Relaxed structures from a DFT study of an ordered monolayer of the phosphonic acid C4H11O3P (R-PO(OH)2 → RPO3H* + ½ H2, R = butyl) on bare Cu(100)

They can include metastable forms, forms that only their symmetry keeps from distorting, and reference structures, such as a clean host or a free molecule. Many lattices were held, and may come from another functional. Learned potentials proposed many of the starting structures, and made any amorphous part.

A slab (8 C, 24 Cu, 20 H, 6 O and 2 P atoms), relaxed in rev-vdW-DF2 with the first 12 atoms held:
60
Lattice="5.035 0 0 0 7.5525 0 0 0 36" pbc="T T F"
Cu 1.259 1.259 1
Cu 3.776 1.259 1
Cu 1.259 3.776 1
Cu 3.776 3.776 1
Cu 1.259 6.294 1
Cu 3.776 6.294 1
Cu 0 0 2.78
Cu 2.518 0 2.78
Cu 0 2.518 2.78
Cu 2.518 2.518 2.78
Cu 0 5.035 2.78
Cu 2.518 5.035 2.78
Cu 1.236 1.259 4.649
Cu 3.756 1.253 4.648
Cu 1.248 3.775 4.611
Cu 3.78 3.778 4.617
Cu 1.297 6.298 4.618
Cu 3.782 6.295 4.631
Cu 2.433 2.493 6.413
Cu 2.58 5.035 6.428
Cu 0.065 5.056 6.386
Cu 0.004 7.551 6.426
Cu 2.543 0.008 6.489
Cu 4.972 2.516 6.453
O 2.419 3.754 8.071
O 0.222 6.414 8.239
O 4.711 2.727 8.445
O 2.496 7.512 8.482
P 3.539 3.487 9.108
H 4.418 5.527 9.065
H 0.185 1.585 9.217
P 1.21 7.139 9.219
O 4.024 4.836 9.734
O 0.477 0.822 9.852
H 2.949 1.511 10.229
H 1.474 5.092 10.411
C 2.93 2.57 10.528
H 1.87 2.843 10.664
C 1.555 6.152 10.697
H 2.618 6.334 10.922
H 4.782 2.554 11.67
H 4.674 6.253 11.724
C 3.712 2.778 11.83
C 0.705 6.441 11.938
H 3.649 3.836 12.14
H 0.791 7.507 12.208
H 3.289 0.82 12.638
C 3.172 1.877 12.943
H 1.033 4.507 12.855
H 2.084 2.048 13.05
C 1.151 5.574 13.119
H 2.233 5.73 13.289
H 4.951 1.946 14.205
C 3.863 2.114 14.285
H 4.335 5.729 14.265
C 0.383 5.881 14.404
H 3.712 3.15 14.63
H 0.533 6.929 14.712
H 3.478 1.439 15.065
H 0.707 5.235 15.235

A slab (8 C, 24 Cu, 20 H, 6 O and 2 P atoms), relaxed in rev-vdW-DF2 with the first 12 atoms held:
60
Lattice="5.035 0 0 0 7.5525 0 0 0 36" pbc="T T F"
Cu 1.259 1.259 1
Cu 3.776 1.259 1
Cu 1.259 3.776 1
Cu 3.776 3.776 1
Cu 1.259 6.294 1
Cu 3.776 6.294 1
Cu 0 0 2.78
Cu 2.518 0 2.78
Cu 0 2.518 2.78
Cu 2.518 2.518 2.78
Cu 0 5.035 2.78
Cu 2.518 5.035 2.78
Cu 1.23 1.26 4.634
Cu 3.775 1.26 4.615
Cu 1.269 3.758 4.621
Cu 3.794 3.772 4.643
Cu 1.258 6.311 4.625
Cu 3.782 6.293 4.641
Cu 2.476 0.011 6.416
Cu 2.516 2.55 6.423
Cu 0.027 5.017 6.44
Cu 2.582 5.055 6.396
Cu 0.015 2.529 6.462
Cu 5.004 7.495 6.459
O 2.577 1.297 8.069
O 1.455 4.949 8.109
O 4.836 2.458 8.442
O 4.621 7.463 8.605
P 3.923 1.309 8.862
H 3.97 6.115 9.14
H 0.811 7.15 9.361
P 1.987 5.296 9.493
O 3.561 5.27 9.567
O 1.584 6.745 9.936
H 1.584 3.141 10.399
C 3.554 1.458 10.643
H 2.475 1.267 10.743
C 1.386 4.168 10.742
H 0.29 4.294 10.707
H 3.744 2.513 10.902
H 4.209 7.037 11.269
C 4.312 0.531 11.6
H 0.358 0.755 11.579
C 1.937 4.458 12.143
H 3.031 4.295 12.158
H 1.782 5.526 12.387
H 2.708 0.422 13.038
C 3.794 0.639 13.035
H 1.408 2.526 12.957
C 1.276 3.592 13.217
H 0.186 3.778 13.206
H 3.903 1.677 13.398
H 4.385 6.187 13.653
C 4.51 7.231 13.985
H 0.558 7.442 14.02
C 1.832 3.86 14.615
H 2.917 3.664 14.654
H 1.675 4.911 14.909
H 4.121 7.305 15.013
H 1.35 3.222 15.372
